DFT results

[DFT (r2SCAN)] Hf–Zr–Al–O glass (14.1 at.% Hf, 13.4 at.% Zr, 6.9 at.% Al and 65.5 at.% O) (remark: a learned potential made the glass): dielectric constant κ (static) = 18.9
[DFT (r2SCAN)] Ge–Ta–O glass (19.8 at.% Ge, 11.6 at.% Ta and 68.6 at.% O) (remark: a learned potential made the glass): dielectric constant κ (static) = 9.66
[r²SCAN with HSE06's shift] GeS glass (atomic ratio Ge:S = 19:81) (remark: a learned potential made the glass): real part of the refractive index at 1550 nm = 2.037
[r²SCAN with HSE06's shift] amorphous Zn64In36 oxide (remark: a learned potential made the glass): real part of the refractive index at 633 nm = 2.173
[r²SCAN+rVV10] GeTe glass (atomic ratio Ge:Te = 45:55) (remark: a learned potential made the glass): gravimetric density = 5.544 g/cm³, Young's modulus E = 27.6 GPa, average coordination number Z = 2.92, mean nearest-neighbour bond distance = 2.727 Å, formation energy per atom (E_form) = 0.0606 eV atom⁻¹
[r²SCAN+rVV10] Sn–Zn–O glass (22.2 at.% Sn, 16.7 at.% Zn and 61.1 at.% O) (remark: a learned potential made the glass): gravimetric density = 6.356 g/cm³, Young's modulus E = 123 GPa, ⟨CN_cation⟩ = 5.27, mean nearest-neighbour bond distance = 2.042 Å, formation energy per atom (E_form) = -1.70 eV atom⁻¹
[DFT (r2SCAN)] Hf–Te–O glass (21.7 at.% Hf, 11.7 at.% Te and 66.7 at.% O) (remark: a learned potential made the glass): dielectric constant κ (static) = 19.3
[DFT (r2SCAN)] Ta–Hf–Si–O glass (15.7 at.% Ta, 8.6 at.% Hf, 6.5 at.% Si and 69.3 at.% O) (remark: a learned potential made the glass): dielectric constant κ (static) = 14.5